| Crystal | System | Method | Remark | Work function [eV] |
|---|---|---|---|---|
| ReSSe | isolated sheet | GGA-PBE | doubtful | 4.15 |
| Mo₂Se₂TeS | isolated sheet | HSEsol | doubtful | 5.25 |
| Ge₂WCrTe₆ | isolated sheet, +4.8% biaxial strain in its plane | GGA-PBEsol | - | 4.80 |
| TaMoS4 | sheet, +3% biaxial strain in its plane | GGA-PBEsol | - | 6.07 |
| InCuAsCl | isolated sheet | DFT-LDA | doubtful | 4.39 |
| NbO2 | sheet | GGA-PBE | - | 7.04 |
| HfSeTe | isolated sheet, on the lattice of VSeTe | DFT-LDA | doubtful | 5.04 |
| MoS₂ | isolated sheet | DFT-LDA | doubtful | 5.28 |
| ReMoS₄ | isolated sheet, +1.5% biaxial strain in its plane | DFT-LDA | - | 4.67 |
| Sn₂Zr₂SSe₇ | isolated sheet | r2SCAN meta-GGA | - | 6.01 |
| Ge | sheet | r2SCAN meta-GGA | doubtful | 4.88 |
| Mo2S3Se | sheet, on the lattice of Ge2S3Se | r2SCAN meta-GGA | doubtful | 5.93 |
| PtSeTe | isolated sheet, +0.5% biaxial strain in its plane | DFT-LDA | doubtful | 5.30 |
| NiClI | sheet | GGA-PBEsol | doubtful | 4.73 |
| MoReO₆ | isolated sheet | GGA-PBE | doubtful | 6.55 |
| InSbSe₃ | isolated sheet | r2SCAN meta-GGA | - | 5.53 |
| In₂ZnS₄ | isolated sheet | r2SCAN meta-GGA | doubtful | 6.73 |
| CrBi2S2Te2 | sheet, +1.5% biaxial strain in its plane | GGA-PBEsol | doubtful | 4.17 |
| Ga₂SSeTe | isolated sheet, on the lattice of Sb2SSeTe | DFT-LDA | doubtful | 6.09 |
| TiZrS₂Se₂ | isolated sheet | GGA-PBEsol | - | 5.49 |
| WNbS₄ | isolated sheet | r2SCAN meta-GGA | - | 6.08 |
| MoSnS₄ | isolated sheet, -1% biaxial strain in its plane | RPBE | - | 5.83 |
| MoSnNb₂S₈ | isolated sheet | RPBE | - | 5.80 |
| NbSe₂ | isolated sheet, +2% uniaxial strain along a shortest lattice vector | GGA-PBEsol | - | 5.60 |